Calculated properties

formula, symmetry, case, expt., theory, result
Ba3In2O5Br, P4/mmm, -, -, r2SCAN+rVV10, cell volume per atom 20 Å³ per atom
Co₃CuNiPt, C2, transition: Curie, -, "PBE force theorem, mean field", mean-field Curie temperature from the magnetic force theorem 1238 K
CdClGaS₂, P3m1, -, -, vdW-DF-cx, calculated offset of the lowest direct gap above the band gap E_g in a free-standing single layer 0.00 eV; IP of the freestanding monolayer 6.21 eV; work function difference ΔΦ between the two faces of a free-standing layer 1.38 eV; calculated E_g(monolayer) − E_g(bulk) 0.02 eV; isolated-layer net areal moment density m/A 0 μB per nm²
GdGe₂Pt₂, C2/m, -, -, r2SCAN, heat of formation -0.9 eV per atom
ZnMnCrO4, C2/c, transition: Néel, ZnMnCrO4 (spinel): Curie-Weiss temperature = -278 K, r2SCAN fit to orders, mean-field Néel temperature T_N from energy mapping 229 K; Curie-Weiss temperature from energy mapping -197 K; magnon bandwidth from energy mapping 38 meV; spin-wave velocity (total-energy mapping) 9.3 km s⁻¹
trirutile-type Al₂O₆Te, -, -, -, r2SCAN, ρ_calc 5.32 g/cm3; formation energy ΔE_cp relative to the most competing phases -128 meV atom⁻¹; cohesive energy of the solid 5.32 eV per atom
Cd₂Fe₃MgO₈, C2/m, -, -, r2SCAN+U, cell volume per atom 12 Å³ per atom
LiPtRhZn, F4̄3m, -, -, r2SCAN, cell volume per atom 13 Å³ per atom
Re₂Rh₂W, R3̄m, no spin, -, r2SCAN, bulk modulus 331 GPa
NaLiO, P4/nmm, -, -, r2SCAN+rVV10, cell volume per atom 10 Å³ per atom
AlBiO₃, Cm, wavelength: 1064, -, "at 1064 nm, r2SCAN carried to HSE06's gap by Miller's rule", highest phase-matchable effective SHG coefficient at 1064 nm 6.80 pm/V; nonlinear optical figure of merit d²/n³ for phase matching at 1064 nm 3.775 pm²/V²; powder SHG coefficient at 1064 nm 6.56 pm/V; d_max at 1064 nm for E(2ω) ∥ E(ω) 9.72 pm/V
barium tellurite, P2₁3, -, -, PBE, heat of formation -1.9 eV per atom
Cs₃NiO₆, C2, -, -, r2SCAN+U, heat of formation -1.1 eV per atom
Al₃Ni₄Sn, P4/mmm, -, -, r2SCAN, total magnetic moment per atom 0.0 μ_B/atom
PTe₂Zr₂, R3̄m, -, -, r2SCAN, heat of formation -1.3 eV per atom
Cl₂CuMg₂O₂, I4/mmm, -, -, r2SCAN linear response, width of the magnon spectrum calculated by linear response 597 meV; Curie-Weiss temperature from linear response -272 K; linear-response magnon speed 192.2 km s⁻¹; molecular-field Néel point from a linear-response calculation 533 K
As₄O₃S₃, R3̄, -, -, r2SCAN+D4, ρ_calc 3.30 g/cm3; formation energy ΔE_cp relative to the most competing phases 87 meV atom⁻¹
Gd₃CHSe₂, P6₃/mmc, -, -, PBE, cell volume per atom 20 Å³ per atom
Hf₅O₁₃Y₂, P1, -, -, PBE, cell volume per atom 12 Å³ per atom
AcOF, R-3m, -, -, r2SCAN, cell volume per atom 18 Å³ per atom
F₄FeLi, I4̄, -, -, r2SCAN+U, heat of formation -2.7 eV per atom
As₂EuRh₄Sb, P4/mmm, -, -, r2SCAN, cell volume per atom 18 Å³ per atom
Ca₂MgNSn, P4/mmm, -, -, r2SCAN+rVV10, cell volume per atom 21 Å³ per atom
Ni₂O₃Pd, P3̄m1, -, -, r2SCAN, ρ_calc 7.68 g/cm3; formation energy ΔE_cp relative to the most competing phases 176 meV atom⁻¹; cohesive energy of the solid 4.47 eV per atom